An N atom (in CH3N; bonded to C, and to 3 Cu of the surface) of the adsorbed product of the step NMe2* → NMe* + CH3* (earlier: NMe2 is adsorbed alone) on bare Cu(111) slab (at a coverage of 1.14/nm²) was studied in RPBE ΔSCF on r2SCAN+rVV10 geometries (remark: not checked against measurements; the product may have lower forms), where its core-level N 1s binding-energy shift (relative to N bonded to H and 2 C in gaseous HNMe2, after adding the adsorbate-free surface's work function) equals -3.65 eV.
Within r²SCAN, an O atom (bonded to 3 Ga; 2.89 Å from the defect) at an O vacancy holding one H (charge -1; as H on metal; the missing O was bonded to 3 Ga; nearest metals Ga at 1.6 Å, In at 2.2 Å, Ga at 2.3 Å, Ga at 2.9 Å and Ga at 3.4 Å) in a-In-Ga-O (cation ratio In:Ga = 1:2) (remark: not checked against measurements; a learned potential made the glass; metals trap two of the electrons, and in HSE06 such forms are almost never as stable as charge +1; without the cell's charged background, about 0.2 eV higher per unit of positive charge; with the core hole its sign may differ) is found to have an initial-state O 1s binding-energy shift (relative to its element's mean in the defect-free film) of -0.01 eV and an initial-state O 1s binding-energy shift (relative to the same atom without the defect) of -0.08 eV.
the oxidative addition reaction RhH(PF3)3 + HCl → RhH2Cl(PF3)3 in the gas phase was studied in ωB97M-V//ωB97X-D3(BJ) (remark: this method missed its lab check on activation energies), where its activation enthalpy at 298 K (from separated reactants, singlet path) equals 19.3 kJ/mol.
Within r²SCAN, an excess oxygen atom in a-Ru50Zr50 (in one cell, at the highest saddle of the easiest endless path, with nearby atoms Zr 2.07, Ru 2.11, Zr 2.19, Ru 2.34 Å away, without zero-point energy) (remark: not checked against measurements; for H in metallic glasses such barriers are mostly above the measured ones; a learned potential made the glass) is found to have an activation energy of permeation (per atom, from triplet O2 gas) of -2.86 eV and an activation energy of diffusion of 1.96 eV.
Within PBE0-D3(BJ)//ωB97X-D3(BJ), the gas-phase ion-pair formation e⁻ + SeH(NMe2) → SeH⁻ + NMe2⁺ (rearranged) + e⁻ (remark: not checked against measurements) is found to have a thermochemical threshold energy at 0 K of 5.75 eV.
TaSi2 (tantalum disilicide) [#180] (C40-type, [0001] tensile loading, transverse and shear stresses relaxed) was studied in r²SCAN (remark: past the first instability in r2SCAN), where its strain energy (at 17.5% tensile strain) equals 362.6 meV/atom, its strain energy (at 20% tensile strain) equals 443.1 meV/atom, its strain energy (at 22.5% tensile strain) equals 523.2 meV/atom and its strain energy (at 25% tensile strain) equals 601.1 meV/atom.
Within r2SCAN+rVV10, the band of the bend of OH bonded to Al and Si (one mode per cell) at the reacting site after the step O-SiMe3* + AlMe2(OiPr) → O-AlMe(OiPr)* + SiMe4 (earlier: SiMe3(NMe2) binds at O-H and loses NMe2 as HNMe2) on α-cristobalite SiO2(101) with 4.9 single silanols per nm² (1.6 nm² cell) (remark: such values missed their lab check in r2SCAN+rVV10; the product may have lower forms) is found to have a harmonic wavenumber of 1129 cm-1.
the aqueous oxidation of the Si-Si bond of SiH(SiH3)(OH)-SiH3 (a cluster model of silicon) by peracetic acid with HF (3 further explicit waters, etchant at 1 mol/L, its parts already together, multistep oxidation) was studied in PBE0-D3(BJ)/SMD//B3LYP-D4 (remark: this method missed its lab check; the change with temperature is unreliable), where its log10 of the Eyring rate per bond in s⁻¹ (80 °C, 1 mol/L of preassociated etchant) equals 0.6.
Copper at the gallium position (Cu(Ga)) in zinc-blende gallium monophosphide (total spin moment of 1 μB in the -1 charge state and 0 μB in the -2 charge state) was studied in r2SCAN + one-dimensional multiphonon theory with HSE06 coupling (remark: from an extrapolated curve; other routes probably dominate; such values missed their lab check badly, and real capture can be far faster), where its direct multiphonon capture cross-section at 300 K (hole capture at charge -2) equals 1.3e-20 cm².
Within optB88-vdW//rev-vdW-DF2, the reaction AlCpCl2* → AlCl2* + (Cp)* on Al-terminated D023-ZrAl3(110) (remark: the same calculation in rev-vdW-DF2 missed its lab check) is found to have an activation barrier from the adsorbed reactant of 0.34 eV and an energy of the transition state relative to the gas-phase reactant of -1.99 eV.
Within RPBE//rev-vdW-DF2, the reaction Rh(acac)(cod)* → Rh(cyclo[CCH2CH2CHCHCH2CH2CH])(acac)* + H* on Rh(211) precovered with 7.9 NH per nm² (1.78 nm² cell, acac: acetylacetonate, cod: 1,5-cyclooctadiene) (remark: the surface itself rearranges; the layer rearranges into a higher form than its reference, and a lower one may exist; any barrier to entering the layer is left out) is found to have an energy of the transition state relative to the gas-phase reactant of 2.55 eV.
decomposition of Si3H8* to SiH3SiH2* + SiH3* on t-MoSi2(112) with Si termination and a precoverage of 14.5 F/nm² (slab area 1.24 × 10⁻¹⁴ cm² per cell) was studied in harmonic transition-state theory on optB88-vdW//rev-vdW-DF2 (remark: the same calculation in rev-vdW-DF2 missed its lab check on clean surfaces' barriers; the surface itself rearranges; the layer rearranges into a lower form than its reference; the layer has a lower arrangement that the search missed; counts from the reactant's rearranged layer; may include a further rebuilding of the surface; no saddle, and the path may rise further), where its log10 of the forward rate constant in s⁻¹ (200 °C) equals -12.3, its log10 of the forward rate constant in s⁻¹ (300 °C) equals -7.6 and its log10 of the forward rate constant in s⁻¹ (400 °C) equals -4.3.
Within r²SCAN, a silver interstitial (Ag(i)) in ordered inverse spinel dizinc stannate [#91] (remark: the guest may have taken a host atom's site; this charge state isn't settled) is found to have a distance from the Ag atom to its nearest neighbour, O (charge +3) of 2.14 Å.
the third TS of the aqueous TaO(OH)2-OTaO(OH)2 + H3PO4 reaction (Ta-O bond-breaking pathway, cluster model of Ta2O5) (1 further explicit water, etchant at 1 mol/L, a path on which the metal first binds the new group; at this point: Ta-O breaks) was studied in B3LYP-D4/C-PCM, where its Ta-O distance (bond to the leaving group) equals 3.177 Å and its magnitude of the imaginary frequency equals 77 cm-1.
Within r2SCAN+rVV10//rev-vdW-DF2, Hf(HN(CH3)2)(N(CH3)2)2N adsorbed on Hf/N-terminated HfN(100) (remark: the same calculation in rev-vdW-DF2 missed its lab check) is found to have a formation energy (against Hf(s), CH4(g), NH3(g) and H2(g)) of 0.45 eV.
gaseous SeH(OMe) (name: hydrido(methoxo)selenium) was studied in G0W0@ωB97X-D3(BJ)//ωB97X-D3(BJ), where its binding energy of occupied level 1 (counted from the highest, with levels of like energy grouped) equals 9.2 eV, its binding energy of occupied level 2 (counted from the highest, with levels of like energy grouped) equals 10.9 eV, its binding energy of occupied level 3 (counted from the highest, with levels of like energy grouped) equals 12.3 eV, its binding energy of occupied level 4 (counted from the highest, with levels of like energy grouped) equals 13.5 eV, its binding energy of occupied level 5 (counted from the highest, with levels of like energy grouped) equals 15.6 eV and its binding energy of occupied level 6 (counted from the highest, with levels of like energy grouped) equals 16.0 eV.
the aqueous cleavage of the Ge-Ge bond of GeH2(GeH3)-GeH3 (a cluster model of germanium) by water (6 further explicit waters, in pure water, direct path with no adduct) was studied in LC-ωPBE-D3(BJ)/SMD//B3LYP-D4 (remark: this method missed its lab check; the change with temperature is unreliable; rough, as its top isn't a saddle; ωB97M-V's barriers for Ge and SiGe are far above those from measured etch rates), where its log10 of the Eyring rate per bond in s⁻¹ (80 °C, in pure water) equals -14.2 and its log10 of the Eyring rate per bond in s⁻¹ (160 °C, in pure water) equals -10.8.
Cd on Al's site in α-Al2O3 [R-3c] (charge 0, spin 1/2, about C1 symmetry, nucleus: O with 3 Al at 1.83 to 1.95 Å and 1 Cd at 2.23 Å, 2.67 Å from the atom with the most spin) was studied in PBEsol on HSE06 geometries, where its isotropic ¹⁷O hyperfine coupling a equals -5.42 MHz, its axial ¹⁷O hyperfine coupling b (A∥ = a + 2b) equals -12.1 MHz, its quadrupole coupling eQVzz/h of ¹⁷O equals 2.08 MHz and its net spin on the atom (in its Voronoi cell) equals 0.074 electrons.
Indium hopping between interstitial positions in Ti2AlC [#194] was studied in RPBE on r2SCAN geometries (remark: not checked against measurements), where its migration barrier (within the (001) plane) equals 0.78 eV, its upper bound on the migration barrier (in all three dimensions) equals 8.85 eV and its solution energy at the highest saddle (against bulk In) equals 1.82 eV.
An O atom (bonded to 2 In, 1 Ga and 1 Zn; 2.40 Å from the defect) at an O vacancy holding one H (charge -1; as H on metal; the missing O was bonded to 3 In and 1 Ga; nearest metals In at 2.2 Å, In at 2.6 Å, Ga at 2.7 Å, In at 2.8 Å and In at 3.3 Å) in In-Ga-Zn oxide (amorphous, 5:1:6 metal atomic ratio) was studied in HSE06 on r2SCAN geometries (remark: such values missed their lab check; a learned potential made the glass; it may ionize in a larger cell; metals trap two of the electrons, and in HSE06 such forms are almost never as stable as charge +1), where its quadrupole coupling C_Q of ¹⁷O equals -3.59 MHz.
An ordered monolayer of the carboxylic acid C12H25NO2 (R-COOH → RCOO* + H*, R = 11-aminoundecyl, H* on a surface anion) on clean GaN(10-10) (2.43 molecules/nm², 2 per cell) was studied in optB88-vdW on rev-vdW-DF2 geometries (remark: not checked against measurements), where its reaction energy per molecule (from the uncoated surface and the gas, negative if favourable) equals -4.75 eV.
Within HSE06 on r2SCAN geometries, a Zn atom (bonded to 5 O; 3.47 Å from the defect) at an O vacancy holding one H (charge +1; as H on metal; the missing O was bonded to 2 Ga and 1 Zn; nearest metals Zn at 1.9 Å, Ga at 2.0 Å, Ga at 3.1 Å, Zn at 3.3 Å and Zn at 3.5 Å) in a-Ga-Zn-O (cation ratio Ga:Zn = 1:1) (remark: such values missed their lab check; a learned potential made the glass) is found to have a quadrupole coupling C_Q of ⁶⁷Zn of 13.4 MHz.
Within r2SCAN+rVV10, a single Cu adatom on Al(111) with Zr in a quarter of its top layer (remark: the added element's arrangement is assumed) is found to have a distance to the nearest Al atom (at the easiest hop's saddle) of 2.37 Å, a height above the clean surface's outermost atom (at the easiest hop's saddle) of 1.68 Å and a magnitude of its Hirshfeld spin moment (at the easiest hop's saddle) of 0.00 μB.
A C atom (in C5H13InNO; bonded to 2 H and 2 C) of the adsorbed product of the step O-InMe(dmp)* + H2O → O-In(OH)(dmp)* + CH4 (earlier: InMe2(dmp) binds at O-H and loses Me as CH4; dmp = 3-dimethylaminopropyl) on hydroxylated wurtzite ZnO(0001) surface with 5.6 OH per nm² in bridge sites (at a coverage of 0.92/nm²) was studied in HSE06 ΔSCF on r2SCAN+rVV10 geometries (remark: not checked against measurements; the slab has an unscreened polarization field; the product may have lower forms), where its core-level C 1s binding-energy shift (relative to C bonded to 2 H and 2 C in gaseous InMe2(dmp)) equals -1.65 eV.